Calculated properties

Formula & System & Functional & Remark & Bader charge on P at the site of attack [e] & Bader atomic charge of O in the double bond [e] & Partial charge (Bader) on the molecule's N [e] & Bader charge q(H) of the transferred atom [e] \\
\hline
PSG with a 1:8 P:Si atomic ratio (modeled as Si₃₂P₄O₇₄) & reaction P=O + NH3 → P(NH2)-OH of one molecule with one P=O bond, at one 1.46 Å bond picked as typical, with the attacked P bonded to O at 1.46, O at 1.55, O at 1.57 and O at 1.57 Å, and the double bond's O to 1 P, at the transition state & r2SCAN+rVV10 & the glass is a bond-switching model & 3.69 & -1.42 & -1.42 & 0.59 \\